First-principles data

Al4SnSb2Se [I-42m] by Boltzmann equation in r2SCAN+rVV10 → fraction of the phonon thermal conductivity carried by interband tunneling at room temperature (r2SCAN BTE) 0.43 %, highest-to-lowest directional ratio of lattice thermal conductivity κl at room temperature obtained by solving the BTE with r2SCAN force constants 1.17, lattice contribution to the thermal conductivity along the least conducting axis at room temperature, calculated by solving the BTE with the r²SCAN functional 18.25 W m⁻¹ K⁻¹, ⟨Γ/ω⟩ (phonon BTE, r2SCAN, 300 K) 0.54 %, Tr(κL)/3 at room temperature from DFT (r2SCAN) and the Boltzmann transport equation 20.32 W m⁻¹ K⁻¹
ZnCrP2O7 [P-1] by r2SCAN+U (remark: without scattering by spins) → r2SCAN+U phonon thermal conductivity in the a direction at room temperature from Boltzmann transport theory 2.71 W m⁻¹ K⁻¹, r2SCAN+U phonon thermal conductivity in the b direction at room temperature from the Boltzmann transport equation 3.35 W m⁻¹ K⁻¹, c-axis lattice thermal conductivity at room temperature from the Boltzmann transport equation with r2SCAN+U 2.23 W m⁻¹ K⁻¹, lattice thermal conductivity along the most conductive direction at room temperature (BTE, r2SCAN+U) 3.41 W m⁻¹ K⁻¹, average lattice thermal conductivity of the isotopically pure crystal at room temperature (BTE, r2SCAN+U) 2.77 W m⁻¹ K⁻¹